Simulation summary

Formula	System	Method	Remark	Result
O interstitial near the amorphous Al$_{2}$O$_{3}$/amorphous InGa$_{3}$Zn$_{2}$O$_{8}$ interface	interface 1, 5.8 Å deep in a-InGa$_{3}$Zn$_{2}$O$_{8}$, charge +2 bonded to 1 O, charge -2 bonded to 1 Ga + 2 In + 1 Zn	TASK	one site in one model; a metastable level in HSE06; the glass itself may hold the carrier; the defect moves or rebonds away from this site; its depth differs with its charge; the same calculation in HSE06 missed its lab check	thermodynamic transition level ε(0/-1) relative to the valence band maximum of amorphous InGa$_{3}$Zn$_{2}$O$_{8}$ 0.81 eV; thermodynamic transition level ε(-1/-2) relative to the valence band maximum of amorphous InGa$_{3}$Zn$_{2}$O$_{8}$ 0.26 eV
near-interface N_O plus H in an a-HfO$_{2}$/a-InGa$_{3}$Zn$_{2}$O$_{8}$ stack	2.3 Å into the a-InGa$_{3}$Zn$_{2}$O$_{8}$ from interface 1	DFT-HSE06	one site in one model; a metastable level; the glass itself may hold the carrier; this method missed its lab check	thermodynamic transition level ε(+2/+1) relative to the valence band maximum of amorphous InGa$_{3}$Zn$_{2}$O$_{8}$ 2.26 eV; thermodynamic transition level ε(+1/0) relative to the valence band maximum of amorphous InGa$_{3}$Zn$_{2}$O$_{8}$ 0.97 eV